SrBi2B4O10 (P-1) / r²SCAN / Pugh ratio (K/G) 1.73 / longitudinal sound velocity 4.33 km/s / shear wave velocity 2.48 km/s / average elastic wave velocity v_m 2.75 km/s / Debye temperature 354 K / minimum phonon thermal conductivity 0.97 W/(m K)
LiInSnCl₄ (P2₁/m, #11) / r2SCAN+rVV10 / average volume per atom 27.6 Å^3/atom
Na4Si23 (Pm-3n) / r²SCAN (remark: metallic, and in good metals electrons carry most of the heat) / Pugh ratio (K/G) 1.65 / longitudinal sound velocity 8.10 km/s / shear wave velocity 4.69 km/s / average elastic wave velocity v_m 5.20 km/s / Debye temperature 574 K / minimum phonon thermal conductivity 1.3 W/(m K) [experiment: Debye temperature 570 K (clathrate type-I, X-ray powder diffraction)]
C₁₀H₁₈AgN₃O₆ (P-1, #2) / HSE06 / computed band gap E_g 2.00 eV
ThMn₂Ge₂ (I4/mmm, #139) / r²SCAN / thorium 6d density of states at the Fermi energy per eV per thorium atom 0.40 / thorium 5f density of states at the Fermi energy per eV per thorium atom 0.11 / manganese 3d density of states at the Fermi energy per eV per manganese atom 0.27 / germanium 4s density of states at the Fermi energy per eV per germanium atom 0.011 / germanium 4p density of states at the Fermi energy per eV per germanium atom 0.074
Cs₃Cd₂PuCl₉ (P-3m1, #164) / r2SCAN+U / average volume per atom 31.6 Å^3/atom
Na2HgSnI6 (R3), 119Sn Mössbauer spectrum / r2SCAN+rVV10 / Sn isomer shift δ (vs. CaSnO₃ or SnO₂) 3.86 mm/s / Sn quadrupole splitting 0.18 mm/s / electric field gradient V_zz at Sn -2.16 ×10²¹ V/m² / EFG asymmetry (Sn) 0.00
Na₄CoIr₃S₈ (R-3m, #166) / r2SCAN+SOC / spin-orbit-induced spin splitting in the valence band 0.00 meV / valence-band spin-splitting constant 0.00 eV Å / conduction-band spin splitting 0.00 meV / conduction-band spin-splitting coefficient α 0.00 eV Å